Compound, Space group, System, Functional, Remark, Mean electron effective mass [electron masses]
Al4Ga5InSb10, Pm, -, PBEsol, doubtful: the gap is so narrow that the bands may be inverted, 0.02
ZrHfScY3O10, Cm, -, PBE, -, 0.61
CdI2-type GeI2, -, -, PBE, -, 0.29
Sn2SiGeO8, Pmmm, -, PBEsol, -, 0.22
Al4Zn5MgN8, C2, -, r²SCAN, -, 0.29
ordered HfS1.5Se0.5, Cm, "freestanding sheet, 2 layers", r2SCAN+rVV10, doubtful, 0.41
ZnCdSi2O6, Cm, -, PBEsol, -, 0.31
TlGeF3, P2_1/m, -, rev-vdW-DF2, doubtful, 0.91